crystal; symmetry; case; functional; remark; result
TiZr (100) surface; Pmmn; 9.2 Å film; DFT-PBEsol; -; near-Fermi-level density of states (DOS, window half-width ≈ 0.2 eV) 1.381 states/eV per atom
TlAlPAs; P3m1; Sn_As (next to 1 Al and 3 Tl), 12.5% Sn; PBE+D3(BJ); doubtful: the moment doesn't fit the electron count, so bands are partly filled on this k-mesh; "net spin magnetic moment per cell 0.663 Bohr magnetons; maximum local spin moment 0.195 Bohr magnetons"